{"formula": "Ni_Si defect 2.6 Å beneath the Si/Ti-terminated (0001) surface of Ti₅Si₃", "xc": "BEEF-vdW on rescaled rev-vdW-DF2 geometries", "remark": "the same calculation in rev-vdW-DF2 missed its lab check on pure metals", "E_f(Ni_Si) referenced to solid Si and FM bulk Ni [eV]": 1.33, "segregation energy ΔE_seg referenced to a like site 5.1 Å beneath the surface (negative values favour this site) [eV]": -0.30}
{"formula": "Ag substituting for one Ti atom 2.8 Å beneath the Si/Ti-terminated (131) surface of C54 TiSi₂", "case": "axes a < b < c", "xc": "RPBE on rescaled rev-vdW-DF2 geometries", "remark": "the same calculation in rev-vdW-DF2 missed its lab check on pure metals", "substitution energy of Ag for Ti relative to bulk Ag and bulk Ti [eV]": 3.20, "segregation energy ΔE_seg referenced to a like site 4.6 Å beneath the surface (negative values favour this site) [eV]": 0.22}
{"formula": "Rh in place of one W atom 4.4 Å below the W(110) surface", "xc": "RPBE on rescaled rev-vdW-DF2 geometries", "remark": "the same calculation in rev-vdW-DF2 missed its lab check on pure metals", "substitution energy of Rh for W relative to bulk Rh and bulk W [eV]": 0.82}
{"formula": "NiSi(010) slab with one Ga atom substituted at the Si site 1.6 Å below its Ni/Si-terminated surface", "case": "axes b < a < c", "xc": "BEEF-vdW on rescaled rev-vdW-DF2 geometries", "remark": "the same calculation in rev-vdW-DF2 missed its lab check on pure metals", "substitutional impurity formation energy (μ_Ga set by gaseous GaH₃ minus 3/2 H₂, μ_Si by bulk solid Si) [eV]": -0.95, "segregation energy ΔE_seg referenced to a like site 5.0 Å beneath the surface (negative values favour this site) [eV]": 0.11}